DFT results

Ag2RuTaO6 (C2/c, #15) was studied in r2SCAN, where its net moment equals 0.00 μB per atom. KNaCdO2 (C2/c) was studied in r2SCAN, where its net moment equals 0.00 μB per atom.